| Compound | Symmetry | System | Functional | Remark | Result |
|---|---|---|---|---|---|
| a-In–Ga–Zn–O with cation ratio In:Ga:Zn = 3:1:1 | - | 12 O atoms (those within 4 Å of the defect) at an O vacancy (charge 0; the missing O was bonded to 3 In; nearest metals In at 1.9 Å, In at 1.9 Å, In at 2.0 Å, Ga at 3.5 Å and In at 3.8 Å) | r2SCAN | not checked against measurements; a learned potential made the glass | mean O 1s binding energy shift in the initial-state approximation, relative to the same atoms without the defect 0.07 eV |
| BaOs2P2 | I4/mmm | r2SCAN structure | r2SCAN with spin–orbit coupling + Boltzmann transport with a constant mean free path | not checked against measurements | orbital magnetoresistance with the field perpendicular to the current (three-axis average, field × mean free path = 100 T nm) 0.43 %; orbital magnetoresistance with the field perpendicular to the current (three-axis average, field × mean free path = 1000 T nm) 29 %; longitudinal orbital MR (three-axis average, field × mean free path = 100 T nm) 0.098 %; longitudinal orbital MR (three-axis average, field × mean free path = 1000 T nm) 4.0 % |
| NH3/h-BN (single molecule, free-standing monolayer, vacancy of one N and its three neighbours, 6 rim atoms replaced by O) | - | - | HSE06-D3(BJ) on r2SCAN+rVV10 geometries | r2SCAN+rVV10 missed its lab check on the few such cases measured; partly strain, at r2SCAN+rVV10's lattice constant | ΔE (free gas → permeation TS) 1.05 eV; energy difference between the permeation transition state and the physisorbed state 1.30 eV |
| polar orthorhombic (Pca21) ZrO2 with Yb on 18.8% of the cation sites and compensating vacancies on 4.69% of the O sites | - | stress-free, one quasi-random Zr26Yb6O61 cell, single domain, axis 1 the long one and 3 along the polarization as counted from fluorite | r2SCAN | not checked against measurements; the polar phase is strongly distorted | e31 0.40 C/m²; e32 -0.77 C/m²; e15 0.17 C/m²; e24 0.55 C/m² |